Simulation summary

[PBEsol (partly with r²SCAN force constants) + T-matrix] rock-salt magnesia, Cr-for-Mg substitution, charge state 0, 4 unpaired spins (remark: not checked against measurements; leaves out scattering by the defect's spin or reorientation; sensitive to a small gap between the defect's levels): lowest phonon scattering resonance frequency (sharp or broad) from phase-shift analysis = 6.1 THz
[HSE06 (partly with r²SCAN force constants) + T-matrix] alpha-aluminium oxide, Sr-for-Al substitution, q = -1, Sr displaced from the lattice site after relaxation (remark: not checked against measurements; the defect's scattering is probably a little low; a charged defect's resonance can depend on the cell's size): lowest phonon scattering resonance frequency (sharp or broad) from phase-shift analysis = 3.7 THz